DFT-PBEsol predicts that CaB2GeO6 (R-3) has a formation energy of -2.5 eV per atom.

r²SCAN+D3(BJ)-ATM gives SrSc2S4 (I422) (cell parameters taken from SrAl2S4) a lowest optical phonon at the zone centre (negative if imaginary) of 51.09 cm⁻¹, a mean electronic relative permittivity of 5.495 and a long-wavelength refractive index (mean over directions) of 2.344.

r²SCAN+rVV10 gives CsCl-type PdAl a volume of 14 Å³ per atom.

PBEsol+DMFT predicts that Mn3CdN (Pm-3m) (remark: not the ground state) has a calculated band gap of 0.0 eV.